## Ca2Ni3Ga in No. 194
DFT (r2SCAN) results
imaginary part of the dielectric constant due to interband transitions at 0.5 eV: 69
imaginary part of the dielectric constant due to interband transitions at 0.75 eV: 52
imaginary part of the dielectric constant due to interband transitions at 1 eV: 40
imaginary part of the dielectric constant due to interband transitions at 1.25 eV: 30
imaginary part of the dielectric constant due to interband transitions at 1.5 eV: 23
imaginary part of the dielectric constant due to interband transitions at 2 eV: 15

## ScHfGa2 in No. 38
DFT (r2SCAN) results
imaginary part of the dielectric constant due to interband transitions at 3 eV: 11
imaginary part of the dielectric constant due to interband transitions at 5 eV: 11

## SrNi2Ir in No. 59
DFT (r2SCAN) results
imaginary part of the dielectric constant due to interband transitions at 0.5 eV: 82
imaginary part of the dielectric constant due to interband transitions at 0.75 eV: 28
imaginary part of the dielectric constant due to interband transitions at 1 eV: 28
imaginary part of the dielectric constant due to interband transitions at 1.25 eV: 28
imaginary part of the dielectric constant due to interband transitions at 1.5 eV: 26
imaginary part of the dielectric constant due to interband transitions at 2 eV: 18

## MgNi4Ag in No. 216
DFT (r2SCAN) results
imaginary part of the dielectric constant due to interband transitions at 3 eV: 11
imaginary part of the dielectric constant due to interband transitions at 5 eV: 4.4

## Ba2SbTe5 in No. 107
r2SCAN+rVV10 results
imaginary part of the dielectric constant due to interband transitions at 3 eV: 5.1
imaginary part of the dielectric constant due to interband transitions at 5 eV: 9.3

## HoAsSe in No. 62
DFT (r2SCAN) results
imaginary part of the dielectric constant due to interband transitions at 0.5 eV: 19
imaginary part of the dielectric constant due to interband transitions at 0.75 eV: 24
imaginary part of the dielectric constant due to interband transitions at 1 eV: 16
imaginary part of the dielectric constant due to interband transitions at 1.25 eV: 19
imaginary part of the dielectric constant due to interband transitions at 1.5 eV: 18
imaginary part of the dielectric constant due to interband transitions at 2 eV: 15

## Rh3PtGe4 in No. 6
DFT (r2SCAN) results
imaginary part of the dielectric constant due to interband transitions at 0.5 eV: 12
imaginary part of the dielectric constant due to interband transitions at 0.75 eV: 11
imaginary part of the dielectric constant due to interband transitions at 1 eV: 11
imaginary part of the dielectric constant due to interband transitions at 1.25 eV: 13
imaginary part of the dielectric constant due to interband transitions at 1.5 eV: 14
imaginary part of the dielectric constant due to interband transitions at 2 eV: 21

## Zr6NbAl5 in No. 10
DFT (r2SCAN) results
imaginary part of the dielectric constant due to interband transitions at 3 eV: 17
imaginary part of the dielectric constant due to interband transitions at 5 eV: 9.0

## HfVFe in No. 74
DFT (r2SCAN) results
imaginary part of the dielectric constant due to interband transitions at 3 eV: 17
imaginary part of the dielectric constant due to interband transitions at 5 eV: 8.0

## SrMgPt2Ge2 in No. 164
DFT (r2SCAN) results
imaginary part of the dielectric constant due to interband transitions at 0.5 eV: 19
imaginary part of the dielectric constant due to interband transitions at 0.75 eV: 17
imaginary part of the dielectric constant due to interband transitions at 1 eV: 23
imaginary part of the dielectric constant due to interband transitions at 1.25 eV: 18
imaginary part of the dielectric constant due to interband transitions at 1.5 eV: 11
imaginary part of the dielectric constant due to interband transitions at 2 eV: 7.2

## Mn5B6 in Cmmm
DFT (r2SCAN) results
imaginary part of the dielectric constant due to interband transitions at 3 eV: 14
imaginary part of the dielectric constant due to interband transitions at 5 eV: 8.5

## Ca3LaSe4 in No. 65
r2SCAN+rVV10 results
imaginary part of the dielectric constant due to interband transitions at 0.5 eV: 0.08
imaginary part of the dielectric constant due to interband transitions at 0.75 eV: 0.23
imaginary part of the dielectric constant due to interband transitions at 1 eV: 1.5
imaginary part of the dielectric constant due to interband transitions at 1.25 eV: 0.58
imaginary part of the dielectric constant due to interband transitions at 1.5 eV: 0.75
imaginary part of the dielectric constant due to interband transitions at 2 eV: 0.57

## Y2PtZn in No. 225
DFT (r2SCAN) results
imaginary part of the dielectric constant due to interband transitions at 3 eV: 7.3
imaginary part of the dielectric constant due to interband transitions at 5 eV: 8.8

## zeta-V4C3
DFT (r2SCAN) results
imaginary part of the dielectric constant due to interband transitions at 3 eV: 18
imaginary part of the dielectric constant due to interband transitions at 5 eV: 12

## CaHfNi2Al4 in No. 38
DFT (r2SCAN) results
imaginary part of the dielectric constant due to interband transitions at 0.5 eV: 57
imaginary part of the dielectric constant due to interband transitions at 0.75 eV: 32
imaginary part of the dielectric constant due to interband transitions at 1 eV: 24
imaginary part of the dielectric constant due to interband transitions at 1.25 eV: 34
imaginary part of the dielectric constant due to interband transitions at 1.5 eV: 25
imaginary part of the dielectric constant due to interband transitions at 2 eV: 22

## LaPt4Cu in No. 187
DFT (r2SCAN) results
imaginary part of the dielectric constant due to interband transitions at 3 eV: 14
imaginary part of the dielectric constant due to interband transitions at 5 eV: 7.1